r²SCAN gives InScLi2S4 (P2/m) a hole effective mass along b of 0.67 m₀, an effective hole mass along a direction tilted 9° from the c axis of 1.1 m₀ and a hole effective mass m_h* at 9° from the (100) normal of 1.5 m₀.

r²SCAN predicts that Y2RhGe2 (C2/m) has an elastic stiffness constant C46 of 10.0 GPa.

r²SCAN predicts that Fe2CaSi3 (Cmcm) has a shortest Fe–Si bond length of 2.31 angstrom and a shortest Ca–Si bond length of 3.08 angstrom.

r²SCAN gives PdNi3Sr2As4 (P-4m2) an elastic stiffness constant C11 of 150 GPa, an elastic stiffness constant C12 of 66.0 GPa, an elastic stiffness constant C13 of 76.4 GPa, an elastic stiffness constant C33 of 161 GPa, an elastic stiffness constant C44 of 52.8 GPa and an elastic stiffness constant C66 of 34.3 GPa.

r²SCAN gives Zn5NiSc6 (Cmmm) (remark: metallic, and in good metals electrons carry most of the heat) a Pugh's ratio B/G of 1.76, a longitudinal sound velocity of 5.50 km s⁻¹, a v_t of 3.13 km s⁻¹, an average sound speed v_avg of 3.48 km s⁻¹, a Θ_D of 395 K and an amorphous limit of the lattice thermal conductivity of 0.95 W/mK.

r2SCAN+U predicts that CuMg14FeO16 (P4/mmm) has an average volume of copper atoms by Bader partitioning of 9.3 Å³, an average volume of magnesium atoms by Bader partitioning of 4.5 Å³, an average volume of iron atoms by Bader partitioning of 8.3 Å³ and an average volume of oxygen atoms by Bader partitioning of 13.7 Å³.

r²SCAN gives Cr9W4 (R-3m) a logarithmic volume derivative of the magnetic moment of 2.24 and a bulk modulus (K) of 264 GPa.

r²SCAN gives MgEr2Ge2 (P4/mbm) a N_5d(E_F) of Er in states/(eV·Er atom) of 0.42, a N_4s(E_F) of Ge in states/(eV·Ge atom) of 0.003 and a N_4p(E_F) of Ge in states/(eV·Ge atom) of 0.13.

r²SCAN gives Sn3RhLa3 (C2/m) a K_0 of 68 GPa.

r²SCAN predicts that KZn4SbO7 (P63mc) has a DOS effective mass m_d* of the conduction band of 0.22 m₀, an effective density of states at the conduction band edge at 300 K of 2.6e+18 cm^-3, a gap to the next-higher conduction band of 1.87 eV, a hole mass of 3.4 m₀, a m_h* (DOS) of 9.6 m₀ and an effective valence band density of states (300 K) of 7.5e+20 cm^-3.

r2SCAN+U predicts that Sn3MnKO8 (Cm) has a computed lowest direct bandgap of 0.19 eV and a bandgap calculated with spin–orbit coupling (SOC) of 0.18 eV.

r²SCAN gives GaPtMg2La (I4mm) a La 5d orbital occupancy per atom of 2.1, an occupied La 5d band center relative to the Fermi level of -2.33 eV, a La 4f orbital occupancy per atom of 0.2, an occupied La 4f band center relative to the Fermi level of -1.70 eV, a Pt 5d orbital occupancy per atom of 9.2 and an occupied Pt 5d band center relative to the Fermi level of -3.37 eV.

r²SCAN gives CaMgIn2 (P4/mmm) a ratio of absorption cross-section to particle volume for a small sphere suspended in water at wavelengths of 400 to 700 nm of 16 μm²/μm³ and a ratio of absorption cross-section to particle volume for a small sphere suspended in water at wavelengths of 700 to 1350 nm of 3.0 μm²/μm³.

r2SCAN+U shifted to the HSE06 gap gives CoCeTlF6 (P-31c) a refractive index at 589 nm (E ⊥ c) of 1.55 and a refractive index n_c at 589 nm of 1.52.

r2SCAN+rVV10 predicts that BiCsN (C2/m) has a magnitude of the Bi quadrupole coupling constant of 873 MHz, a frequency of the uppermost Bi NQR line of 145 MHz, an EFG V_zz (N) of -9.11 ×10²¹ V/m², an EFG asymmetry parameter η at the N site of 0.01, a magnitude of the N quadrupole coupling constant of 4.50 MHz and a frequency of the uppermost N NQR line of 3.38 MHz.

r2SCAN+U gives RuNiSr2O6 (Fm-3m) a cell volume per atom of 12.0 Å^3/atom.